Formula & Space group & Functional & Calculated minimum direct band gap [eV] \\
\hline
MgY2SnO6 & P-6m2 & r²SCAN0 & 3.446 \\